Calculations on tetragonal yttrium dicarbide in I4/mmm (+1% biaxial strain parallel to (001)) with WC+SOC yield a near-Fermi-level density of states (DOS, window half-width ≈ 0.2 eV) of 0.264 states/eV per atom and an avg. Fermi velocity vF of 9.129 10⁵ m/s.